DFT results

Task: estimate the RPBE on r2SCAN geometries result for Ru on W's site in amorphous WN (mean over sites) (remark: not checked against measurements; a learned potential made the glass; sites were chosen for an easy hop of the host's atom).
Answer: vacancy-mediated migration barrier into an adjacent W vacancy 0.75 eV

Q: What does DFT-r2SCAN give for Na-for-W substitution in amorphous W2C (arithmetic mean over sites) (remark: not checked against measurements; a learned potential made the glass; some hops end in hardly any well; only 2 sites gave a value; sites were chosen for an easy hop of the host's atom)?
A: The vacancy-mediated migration barrier into an adjacent W vacancy is 0.19 eV and the vacancy-mechanism activation energy referenced to W self-diffusion, ΔEm − Eb with Eb positive for attraction is -0.49 eV.

Task: estimate the PBEsol on r2SCAN geometries result for Si-for-W substitution in amorphous WN (arithmetic mean over sites) (remark: not checked against measurements; a learned potential made the glass; some hops don't start from their lowest state; sites were chosen for an easy hop of the host's atom).
Answer: vacancy-mediated migration barrier into an adjacent W vacancy 0.42 eV

Q: What does DFT-r2SCAN give for Ta on W's site in amorphous WN (mean over sites) (remark: not checked against measurements; a learned potential made the glass; sites were chosen for an easy hop of the host's atom)?
A: The vacancy-mediated migration barrier into an adjacent W vacancy is 1.05 eV.

Q: What does PBEsol on r2SCAN geometries give for Cu-for-W substitution in amorphous W36Si14N50 (arithmetic mean over sites) (remark: not checked against measurements; a learned potential made the glass; the glass settled further at some sites; only 2 sites gave a value; sites were chosen for an easy hop of the host's atom)?
A: The vacancy-mediated migration barrier into an adjacent W vacancy is 0.29 eV.

Task: estimate the DFT-r2SCAN result for Cu-for-W substitution in amorphous W2N (arithmetic mean over sites) (remark: not checked against measurements; a learned potential made the glass; only 2 sites gave a value; sites were chosen for an easy hop of the host's atom).
Answer: vacancy-mediated migration barrier into an adjacent W vacancy 0.37 eV and vacancy-mechanism activation energy referenced to W self-diffusion, ΔEm − Eb with Eb positive for attraction -0.87 eV

Task: estimate the PBEsol on r2SCAN geometries result for Mg on W's site in amorphous WN (mean over sites) (remark: not checked against measurements; a learned potential made the glass; other atoms move most in some hops; some hops end in hardly any well; only 2 sites gave a value; sites were chosen for an easy hop of the host's atom).
Answer: vacancy-mediated migration barrier into an adjacent W vacancy 0.11 eV and vacancy-mechanism activation energy referenced to W self-diffusion, ΔEm − Eb with Eb positive for attraction -0.78 eV

Task: estimate the DFT-r2SCAN result for Au-for-W substitution in amorphous W2C (arithmetic mean over sites) (remark: not checked against measurements; a learned potential made the glass; some hops end in hardly any well; only 2 sites gave a value; sites were chosen for an easy hop of the host's atom).
Answer: vacancy-mediated migration barrier into an adjacent W vacancy 0.61 eV

Q: What does RPBE on r2SCAN geometries give for Pd-for-W substitution in amorphous WN (arithmetic mean over sites) (remark: not checked against measurements; a learned potential made the glass; some hops don't start from their lowest state; sites were chosen for an easy hop of the host's atom)?
A: The vacancy-mediated migration barrier into an adjacent W vacancy is 0.11 eV.

Task: estimate the PBEsol on r2SCAN geometries result for P-for-W substitution in amorphous W2N (arithmetic mean over sites) (remark: not checked against measurements; a learned potential made the glass; some hops end in hardly any well; only 2 sites gave a value; sites were chosen for an easy hop of the host's atom).
Answer: vacancy-mediated migration barrier into an adjacent W vacancy 1.53 eV

Q: What does RPBE on r2SCAN geometries give for Nb-for-W substitution in amorphous W2N (arithmetic mean over sites) (remark: not checked against measurements; a learned potential made the glass; some hops end in hardly any well; sites were chosen for an easy hop of the host's atom)?
A: The vacancy-mediated migration barrier into an adjacent W vacancy is 1.10 eV and the vacancy-mechanism activation energy referenced to W self-diffusion, ΔEm − Eb with Eb positive for attraction is -0.75 eV.

Task: estimate the PBEsol on r2SCAN geometries result for Pd on W's site in amorphous W2N (mean over sites) (remark: not checked against measurements; a learned potential made the glass; some hops end in hardly any well; sites were chosen for an easy hop of the host's atom).
Answer: vacancy-mediated migration barrier into an adjacent W vacancy 0.98 eV and vacancy-mechanism activation energy referenced to W self-diffusion, ΔEm − Eb with Eb positive for attraction -0.60 eV

Q: What does RPBE on r2SCAN geometries give for Bi on W's site in amorphous W2N (mean over sites) (remark: not checked against measurements; a learned potential made the glass; some hops end in hardly any well; only 1 site gave a value; sites were chosen for an easy hop of the host's atom)?
A: The vacancy-mediated migration barrier into an adjacent W vacancy is 2.15 eV and the vacancy-mechanism activation energy referenced to W self-diffusion, ΔEm − Eb with Eb positive for attraction is -1.67 eV.

Q: What does PBEsol on r2SCAN geometries give for Al-for-W substitution in amorphous W36Si14N50 (arithmetic mean over sites) (remark: not checked against measurements; a learned potential made the glass; the glass settled further at some sites; sites were chosen for an easy hop of the host's atom)?
A: The vacancy-mediated migration barrier into an adjacent W vacancy is 0.92 eV.

Q: What does PBEsol on r2SCAN geometries give for Ti-for-W substitution in amorphous W4N (arithmetic mean over sites) (remark: not checked against measurements; a learned potential made the glass; other atoms move most in some hops; sites were chosen for an easy hop of the host's atom)?
A: The vacancy-mediated migration barrier into an adjacent W vacancy is 0.35 eV.

Task: estimate the RPBE on r2SCAN geometries result for Ag-for-W substitution in amorphous W2N (arithmetic mean over sites) (remark: not checked against measurements; a learned potential made the glass; some hops end in hardly any well; only 2 sites gave a value; sites were chosen for an easy hop of the host's atom).
Answer: vacancy-mediated migration barrier into an adjacent W vacancy 0.46 eV and vacancy-mechanism activation energy referenced to W self-diffusion, ΔEm − Eb with Eb positive for attraction -0.90 eV

Task: estimate the PBEsol on r2SCAN geometries result for Pt-for-W substitution in amorphous W2N (arithmetic mean over sites) (remark: not checked against measurements; a learned potential made the glass; some hops end in hardly any well; sites were chosen for an easy hop of the host's atom).
Answer: vacancy-mediated migration barrier into an adjacent W vacancy 1.09 eV